crystal  space group  case  theory  remark  result
4H-silicon carbide  P63mc  C-on-Si antisite defect neighboring Si-site Sc, charge-state-specific ground-state geometry  DD-r²SCAN  not checked against measurements  minimum eigenvalue of the elastic dipole tensor P(q = +1), electron chemical potential at the VBM (positive for a defect that expands the host) -6.7 eV; elastic dipole P_mid (intermediate eigenvalue, positive for outward expansion of the crystal), charge +1, EF = VBM -0.4 eV; maximum eigenvalue of the elastic dipole tensor Pij for q = +1 and EF = E_VBM (positive = expansive) 6.5 eV
monoclinic HfO2  P21/c  Al on Hf's site next to Nb on Hf's site, in its lowest form at each charge  HSE06  not checked against measurements  P_min (q = 0), lowest principal value of the elastic dipole tensor Pij (P > 0 for expansion) -19.3 eV; intermediate principal elastic dipole component, charge 0 (sign convention: positive = expansive) -11.9 eV; highest principal component of the elastic dipole tensor, P_max (charge state 0, positive for expansion of the host) -6.4 eV